* O vacancy near the interface of SiO2 on Si3N4 (model 2), d = 5.4 Å from interface 1 into a-SiO2, local coordination 2 × Si: HISS (remark: one site in one model; a metastable level in HSE06; the carrier is trapped on other atoms nearby; its rebonding leaves an atom further out short of a bond; the same calculation in HSE06 missed its lab check) thermodynamic transition level ε(+2/+1) relative to the valence band maximum of amorphous Si3N4 1.25 eV, thermodynamic transition level ε(+1/0) relative to the valence band maximum of amorphous Si3N4 0.36 eV